First-principles data

amorphous InGaZnO<sub>4</sub> generated with a cooling rate of 270 K/ps, O atom (bonded to 2 In and 1 Ga; 3.61 Å from the defect) at interstitial H (charge -1; as H on metal; nearest metals Zn at 1.7 Å, In at 1.8 Å, Zn at 2.9 Å, Ga at 3.2 Å and In at 3.4 Å); HSE06 on r²SCAN geometries (remark: such values missed their lab check; a learned potential made the glass; usually not the lowest form at this charge; includes a lasting rearrangement of the glass); ¹⁷O quadrupolar coupling constant C_Q 5.63 MHz